AlB3N2P2 (space group Cm, #8), neutral vacancy on the B sublattice (site 1 of 3), 32-atom supercell, elemental reference states / DFT (LDA) (remark: doubtful: it includes the strain energy of another functional's geometry) / formation enthalpy: 2.74 eV
ZrSe2 (space group Pca21, #29), neutral vacancy on the Se sublattice (3-fold site), 24-atom supercell, Se-rich conditions / PET-OMAD-S+D3(BJ) (machine-learned potential) / formation enthalpy: 3.03 eV
TiMgO3 (space group C2/m, #12), neutral vacancy on the O sublattice (4-fold site), 30-atom supercell, elemental reference states / DFT (r2SCAN) / formation enthalpy: 6.01 eV
MoNb2TiN4 (space group P-3m1, #164), neutral Nb-on-Mo antisite defect, 32-atom supercell, elemental reference states / MACE-MPA-0 (machine-learned potential) / formation enthalpy: -1.41 eV
Sc2BC2 (space group I4/mmm, #139), neutral vacancy on the Sc sublattice, 25-atom supercell, elemental reference states / DFT (r2SCAN) / formation enthalpy: 4.92 eV
HfSiC2 (space group P3m1), neutral Si-on-C antisite (next to 1 Hf and 3 Si), 32-atom cell, from the pure elements / DFT-PBE / formation enthalpy: 1.35 eV
Co4NbTi (space group F-43m, #216), neutral vacancy on the Co sublattice, 24-atom supercell, elemental reference states / DFT (r2SCAN) (remark: doubtful: it includes the strain energy of another functional's geometry) / formation enthalpy: 1.76 eV
WTi3CN (space group Imm2, #44), neutral H interstitial, 30-atom supercell, elemental reference states / PET-OMat-S (machine-learned potential) / formation enthalpy: -0.52 eV
Ta2LiKO6 (space group R3, #146), neutral vacancy on the Ta sublattice (site 1 of 2), 30-atom supercell, elemental reference states / r²SCAN+D3(BJ)-ATM (remark: doubtful: it includes the strain energy of another functional's geometry) / formation enthalpy: 17.20 eV
TiTaNbC3 (space group P3m1), neutral Ti vacancy, 24-atom cell, from the pure elements / SevenNet-l3i5 (machine-learned potential) / formation enthalpy: 6.35 eV
MoWSe3Te (space group P3m1, #156), neutral vacancy on the W sublattice, 24-atom supercell, elemental reference states / DFT-PBEsol (remark: doubtful: it includes the strain energy of another functional's geometry) / formation enthalpy: 3.07 eV
Mo2TaB6 (space group P6/mmm, #191), neutral vacancy on the B sublattice (site 2 of 2), 36-atom supercell, elemental reference states / MACE-MPA-0 (machine-learned potential) / formation enthalpy: -0.19 eV
NbTaHf2C4 (space group P2/m, #10), neutral vacancy on the C sublattice (next to 3 Hf, 1 Nb and 2 Ta), 32-atom supercell, elemental reference states / DFT-PBEsol / formation enthalpy: 1.04 eV
AuLiI4 (space group P21/c, #14), neutral Li-on-Au antisite defect, 24-atom supercell, elemental reference states / r²SCAN+D4 (remark: doubtful: it includes the strain energy of another functional's geometry) / formation enthalpy: -1.39 eV
Ga4TeSe3 (space group P3m1), neutral Se vacancy (site 1 of 3), 32-atom cell, from the pure elements / PET-OMAD-S+D3(BJ) (machine-learned potential) / formation enthalpy: 2.96 eV
AlWTiC (space group P-3m1, #164), neutral vacancy on the W sublattice, 32-atom supercell, elemental reference states / DFT (LDA) / formation enthalpy: 1.13 eV